First-principles data

Sc₂Fe₃Si₃ [P4/nmm, no. 129], compare: mixture
functional: RPBE
bandgap computed using the RPBE functional: 0.00 eV

ZrTiO₃ [R3̄m, no. 166]
functional: r²SCAN+U
density: 5.43 g/cc
E_hull (compound itself excluded from the hull): 169 meV atom⁻¹
D(E_F): 0.10 per eV per atom

FeTi3N2 [P63/mmc]
functional: DFT (PBEsol)
compression modulus: 222 GPa

PdTaBO6 [Pna21]
functional: r2SCAN meta-GGA
E_form: -1.86 eV per atom

MgCO₃·5H₂O [P1, no. 1]
functional: r²SCAN+rVV10
density: 1.76 g/cc
E_hull (compound itself excluded from the hull): 23 meV atom⁻¹
cohesive energy (E_coh): 4.13 eV per atom

CaPb₃OSe₃ [P4/mmm, no. 123], start: HSE06
functional: G0W0@HSE06 with spin-orbit coupling
energy margin of the topological classification (G0W0): 0.35 eV
E_inv (G0W0, negative for inverted bands): -0.36 eV
persistent inversion energy in the single-shot GW approximation: -0.35 eV

AgNbSiS₄ [Pm, no. 6]
functional: r²SCAN+rVV10
average volume per atom: 20.2 Å³ per atom

bismuth antimonide (BiSb) [Pnma, no. 62]
functional: r²SCAN+D4
shear elastic modulus: 13 GPa
Young's modulus: 33 GPa

SnIrO₄ [P2₁/c, no. 14]
functional: r²SCAN+rVV10
average volume per atom: 11.3 Å³ per atom

YMoO₃ [Pnma, no. 62]
functional: r²SCAN+DMFT on the frontier bands at 600 K
instantaneous m_loc along one axis (DMFT, frontier bands): 2.96 μB

TiTa₂AgZnSn₂Ge [P4/m, no. 83]
functional: r2SCAN meta-GGA
average volume per atom: 18.1 Å³ per atom

NbFe₂B₄ [Immm, no. 71]
functional: r2SCAN meta-GGA
magnetization μ_0M (r2SCAN): 0.00 T

CaGa2Te4 [I422]
functional: r2SCAN meta-GGA
average volume per atom: 31.7 Å³ per atom

Cd₂FeOsO₆ [P2₁/c, no. 14]
functional: r²SCAN+U
E_form: -1.40 eV per atom

Nowotny–Juza LiCdP
functional: r2SCAN meta-GGA
density: 4.42 g/cc
E_hull (compound itself excluded from the hull): -83 meV atom⁻¹
cohesive energy (E_coh): 2.58 eV per atom

CsMn₄SbS₃ [Cmcm, no. 63]
functional: HSE06 hybrid DFT
magnetic moment: 0.00 Bohr magnetons per atom

Ba₂Sm₂ZnNiMnFeO₁₀ [P4̄m2, no. 115]
functional: r²SCANh
remark: 4f levels left out
computed band gap E_g: 2.49 eV

Nb₂ReCoB₃(131) surface [Cmcm, no. 63]
functional: r2SCAN meta-GGA
surface energy: 2.99 J m-2

KNO(011) surface [Imm2, no. 44]
functional: r²SCAN+rVV10
remark: perhaps lowered by a distortion
surface energy: 0.19 J m-2

In₂GeTe₄ [I4, no. 79]
functional: r²SCAN+rVV10
density: 5.78 g/cc
E_hull (compound itself excluded from the hull): 110 meV atom⁻¹
cohesive energy (E_coh): 2.98 eV per atom

CuNiFeKrS₄ [P1, no. 1]
functional: r²SCAN+rVV10
density: 4.11 g/cc
E_hull (compound itself excluded from the hull): 87 meV atom⁻¹
cohesive energy (E_coh): 3.65 eV per atom
D(E_F): 0.31 per eV per atom

Nb₇Ge₃ [Pnma, no. 62]
functional: r2SCAN meta-GGA
E_form: -0.43 eV per atom

Al₂Si₂O₇(111) surface [C2/m, no. 12]
functional: r2SCAN meta-GGA
remark: perhaps lowered by a distortion
surface energy: 0.70 J m-2

Bi₃NiO₆ [P1̄, no. 2]
functional: r²SCAN+U+rVV10
E_form: -1.26 eV per atom

Ba2OsC2 [Pnnm]
functional: r2SCAN meta-GGA
average volume per atom: 23.9 Å³ per atom

Sr₃Sn [Pm3̄m, no. 221]
functional: r2SCAN meta-GGA
magnetic moment: 0.00 Bohr magnetons per atom

HfZr₃C₂ [P6̄m2, no. 187]
functional: r2SCAN meta-GGA
magnetic moment: 0.00 Bohr magnetons per atom

ZnMo₂O₆ [P1, no. 1]
functional: r2SCAN meta-GGA
shear elastic modulus: 56 GPa
Young's modulus: 145 GPa

Y₂ZnRuO₆ [P2₁/m, no. 11]
functional: r2SCAN meta-GGA
computed band gap E_g: 0.16 eV

TaFe₂As₃ [Pmn2₁, no. 31]
functional: r²SCAN+rVV10
average volume per atom: 15.0 Å³ per atom

FeNiAs2 [P21/m]
functional: r2SCAN meta-GGA
magnetic moment: 0.00 Bohr magnetons per atom

Cu3Co9O16 [P-4m2]
functional: r²SCAN+U
compression modulus: 213 GPa